First-principles data

compound & case & functional & remark & result \\
\hline
interstitial O$_2$ in amorphous InGaZnO_x (In:Ga:Zn = 5:1:3) & charge -2, as a peroxide ion, with O bonded to In at 2.14 Å, In at 2.15 Å, and O bonded to Zn at 1.97 Å, In at 2.27 Å, In at 2.38 Å & DFT-r2SCAN & a learned potential made the glass & oxygen–oxygen bond length 1.502 Å; largest harmonic vibrational wavenumber with only the defect atoms free to move 871 cm-1; Bader charge averaged over those O atoms -0.73 e \\
inward diffusion of H at the Si-terminated IrSi(011) surface & axes b < a < c, 1.3 H atoms/nm², from its most stable site on the surface to that up to 2.15 Å deep, no tunneling & rev-vdW-DF2 + harmonic transition-state theory & not checked against measurements & rate constant at 200 °C expressed as log₁₀(k/s⁻¹) -1.4; rate constant at 300 °C expressed as log₁₀(k/s⁻¹) 1.1; rate constant at 400 °C expressed as log₁₀(k/s⁻¹) 2.9 \\
beta-gallia & O–O complex (O$_{i}$–O$_{i}$), charge +1, spin 1/2, about C1 symmetry, nucleus: O with 1 O at 1.31 Å and 1 Ga at 2.02 Å, part of the defect and with the most spin & PBEsol on HSE06 geometries & this charge is never the stable one & isotropic part of the ¹⁷O hyperfine tensor -23.4 MHz; anisotropic ¹⁷O hyperfine coupling constant b (A∥ = a + 2b) -77.0 MHz; ¹⁷O C$_Q$ 13.3 MHz; net unpaired spin inside the atomic Voronoi polyhedron 0.440 electrons \\
H-terminated Si(110) (except at the reaction site) & reaction SiCl3* + H* → SiCl2* + HCl(g) (elimination from an adsorbed fragment; the group's Cl leaves with the other site's H, and its Si atom bonds to that site) at two bonded surface atoms (Ge-SiCl3 and Ge-H), calculated in a cell of 1.25 square nanometers & r2SCAN+rVV10 & - & outward dipole moment change Δμ per cell after the reaction step, relative to the surface before it, excluding any gas-phase product 0.05 e Å \\
gaseous Zr(NEtMe)⁺ & triplet, rearranged, cation of: (ethylmethylamido)zirconium & PBE0-D3(BJ)//ωB97X-D3(BJ) & the singlet is spin-contaminated, so the true gap is probably about twice this & singlet energy relative to the triplet (without ZPE) 0.23 eV \\
hydroxylated α-cristobalite SiO$_2$(101) (4.9 OH/nm², single silanols) & etch step (*NH)SiF3 + HF(g) + H2O(g) → *NH2 + H2O(g) + SiF4(g) (HF breaking the last Si-N back bond, with H2O as the proton's relay), computational cell spanning 1.63 nm² in the surface plane & transition-state theory on RPBE//r2SCAN+rVV10 & r2SCAN+rVV10 missed its lab check on barriers; a lower path may exist & log10 of the rate constant in s⁻¹ for reaction from the adsorbed state at 25 °C -6.2; log10 of the rate constant in s⁻¹ for reaction from the adsorbed state at 250 °C 1.0; log10 of the rate constant in s⁻¹ for reaction from the adsorbed state at 600 °C 4.9 \\
amorphous InGaZnO$_4$ & O atom (bonded to 1 Ga and 2 Zn; to 2 Ga and 2 Zn without the defect; 2.67 Å from the defect) at an O vacancy (charge +2; the missing O was bonded to 1 In, 2 Ga and 1 Zn; nearest metals In at 2.3 Å, Zn at 2.3 Å, Ga at 2.4 Å, Ga at 2.7 Å and Ga at 2.9 Å) & LAK on r2SCAN geometries & such values missed their lab check; a learned potential made the glass; includes a lasting rearrangement of the glass & C_Q(¹⁷O) -2.84 MHz \\
the gas-phase dissociative ionization e⁻ + CH2(SiMe3)2 → (CH3)3SiCHSi(CH3)3⁺ (rearranged) + H + 2 e⁻ & parent molecule: bis(trimethylsilyl)methane & PBE0-D3(BJ)//ωB97X-D3(BJ) & not checked against measurements & minimum energy thermochemically required for the reaction at 0 K 9.98 eV \\